Q: What does HISS give for P on O's site in monoclinic HfO2 in P21/c (on the O site with 3 Hf neighbours at a mean 2.08 Å, net spin 0 μB at charge +3 and 1 μB at charge +2, in a metastable form at charge +3) (remark: it has rearranged away from the named sites; one charge is never the lowest (negative U); such values missed their lab check)?
A: The relaxation energy in charge state +3, from the equilibrium geometry of charge state +2 is 2.41 eV and the relaxation energy in charge state +2, from the equilibrium geometry of charge state +3 is 1.55 eV.